DFT results

Compound & Space group & Theory & Remark & Formation energy [eV/atom] \\
\hline
Sn₂In₃Ag₃Au₄ & R3m & LDA & doubtful: it includes the strain energy of another functional's geometry & -0.01 \\
In₄Cu₂LuY & Amm2 & MACE-MPA-0 (machine-learned potential) & - & -0.33 \\
Ca₃Sc₃Si₂TaO₁₄ & P321 & TPSS & doubtful: it includes the strain energy of another functional's geometry & -3.22 \\
Cd₂Zr & I4₁/amd & PBEsol & - & -0.12 \\
CdAl₂Mg₂S₆ & C2/m & r2SCAN & - & -1.26 \\
InPdF₆ & P1̄ & r2SCAN & - & -2.06 \\
IrRh4 & I4/m & PBEsol & - & -0.01 \\
HfBaN₂O₈ & P3̄m1 & HSE06 & doubtful: it includes the strain energy of another functional's geometry & -1.36 \\